r²SCAN predicts that an O atom (bonded to 2 In and 1 Zn at 1.89 to 2.06 Å) in amorphous InGaZnO4 of low density (5.24 g/cm³) (defect-free, quenched sample 3) (remark: such values missed their lab check; a learned potential made the glass) has an oxygen-17 quadrupolar coupling C_Q of 3.99 MHz and a quadrupolar asymmetry parameter η<sub>Q</sub> of 0.08.